Computed values

Crystal	Space group	Theory	Result
RbY2CuTe4	Cmcm	r²SCAN+rVV10	Cu–Te nearest-neighbor distance 2.61 Å; Y–Te nearest-neighbor distance 3.03 Å; Rb–Te nearest-neighbor distance 3.47 Å
Zr6Ga2B	P-62m	r²SCAN	Zr–B nearest-neighbor distance 2.51 Å; Zr–Ga nearest-neighbor distance 2.90 Å
Ca2Au6Al3	R-3c	r²SCAN	Au–Al nearest-neighbor distance 2.57 Å; Ca–Au nearest-neighbor distance 3.18 Å
La3Mn2C6	P63/m	r²SCAN	dNN(C–C) 1.35 Å; Mn–C nearest-neighbor distance 1.80 Å; La–C nearest-neighbor distance 2.60 Å
Ba2Ru2P2N	C2/m	r²SCAN	Ru–N nearest-neighbor distance 1.91 Å; Ru–P nearest-neighbor distance 2.32 Å; Ba–N nearest-neighbor distance 2.89 Å
Sr2PtZn7	P-4m2	r²SCAN	Pt–Zn nearest-neighbor distance 2.55 Å; dNN(Zn–Zn) 2.55 Å; Sr–Zn nearest-neighbor distance 3.29 Å
La9In2Sn	P4/mmm	r²SCAN	dNN(La–La) 3.56 Å; La–Sn nearest-neighbor distance 3.56 Å; La–In nearest-neighbor distance 3.59 Å
Ca2RhIrSb2	Ibam	r²SCAN	Rh–Sb nearest-neighbor distance 2.68 Å; Ir–Sb nearest-neighbor distance 2.70 Å; Ca–Ir nearest-neighbor distance 3.11 Å
NaLi3Rh2O6	C2/m	r²SCAN	Rh–O nearest-neighbor distance 1.95 Å; Li–O nearest-neighbor distance 2.04 Å; Na–O nearest-neighbor distance 2.25 Å
La2Mg3Al	R-3m	r²SCAN	dNN(Mg–Mg) 2.99 Å; Mg–Al nearest-neighbor distance 3.09 Å; La–Al nearest-neighbor distance 3.49 Å
Cs2Hg3Cl8	C2/m	r²SCAN+rVV10	Hg–Cl nearest-neighbor distance 2.34 Å; Cs–Cl nearest-neighbor distance 3.42 Å
NaTl2AlF6	R-3m	r²SCAN	Al–F nearest-neighbor distance 1.82 Å; Na–F nearest-neighbor distance 2.18 Å; Tl–F nearest-neighbor distance 2.93 Å
LiAgPuCl6	P-31c	r²SCAN+U	Li–Cl nearest-neighbor distance 2.58 Å; Pu–Cl nearest-neighbor distance 2.61 Å; Ag–Cl nearest-neighbor distance 2.75 Å
RhPdPtSn	Pmmm	r²SCAN	Pd–Pt nearest-neighbor distance 2.79 Å; Rh–Sn nearest-neighbor distance 2.79 Å
Ti2Pt2Zn	P4/mbm	r²SCAN	Ti–Pt nearest-neighbor distance 2.56 Å; Pt–Zn nearest-neighbor distance 2.84 Å
BaSnVF6	P1	r²SCAN+U	V–F nearest-neighbor distance 2.03 Å; Sn–F nearest-neighbor distance 2.15 Å; Ba–F nearest-neighbor distance 2.61 Å
CsCe2AgSe4	Cmcm	r²SCAN+rVV10	Ag–Se nearest-neighbor distance 2.62 Å; Ce–Se nearest-neighbor distance 2.96 Å; Cs–Se nearest-neighbor distance 3.45 Å
C16H19OP	Pc	r²SCAN+rVV10	C–H nearest-neighbor distance 1.08 Å; dNN(C–C) 1.39 Å; P–O nearest-neighbor distance 1.50 Å
Rh2ZrTe3	P21/m	r²SCAN+rVV10	Rh–Te nearest-neighbor distance 2.58 Å; Rh–Zr nearest-neighbor distance 2.82 Å
Na2GeSiS4	Pmn21	r²SCAN	Si–S nearest-neighbor distance 2.11 Å; Ge–S nearest-neighbor distance 2.30 Å; Na–S nearest-neighbor distance 2.74 Å
RaSrCu2O4	P4/mmm	r²SCAN	Cu–O nearest-neighbor distance 1.98 Å; Sr–O nearest-neighbor distance 2.60 Å; Ra–O nearest-neighbor distance 2.84 Å
Ti4GaGeN2	P-6m2	r²SCAN	Ti–N nearest-neighbor distance 2.08 Å; Ti–Ge nearest-neighbor distance 2.69 Å; Ti–Ga nearest-neighbor distance 2.77 Å
LaCoGe3	Cmmm	r²SCAN	Co–Ge nearest-neighbor distance 2.35 Å; La–Ge nearest-neighbor distance 3.15 Å
SrRh4Si3	P4/mmm	r²SCAN	Rh–Si nearest-neighbor distance 2.33 Å; Sr–Si nearest-neighbor distance 3.23 Å